Calculated properties

crystal, symmetry, case, functional, remark, calculated band gap [eV], measured
VCsN2, "Fd-3m, cubic", -1% strain applied along the [110] axis, hybrid DFT (HSE06), -, 1.26, -
Ga6Np, "P4/mmm, tetragonal", -, HLE17, -, 0.00, -
Pt3Fe3Mn2, "R-3m, rhombohedral", -, vdW-DF2, not the ground state, 0.00, -
ordered Mg0.5Cd0.5SiAs2, "Aem2, orthorhombic", -, PBE0, -, 0.82, -
CsCl-type AlRh, -, "under biaxial strain of +2% in the (110) plane, other dimensions fixed", hybrid DFT (HSE06), -, 0.00, -
Ba2NiAg3Si2, P3m1, on the lattice of Ba2NiCu3Si2, SG4, -, 0.00, -
Ga2AlN2Sb, P63mc, at 1.5 GPa, rev-vdW-DF2, -, 0.00, -
rhombohedral Sb2Te3, -, strained +1.12% in shear between [1-100] and [0001], r2SCAN+D3(BJ), -, 0.28, "unstrained Sb2Te3 (tetradymite, R-3m): band gap = 0.3 eV (298 K)"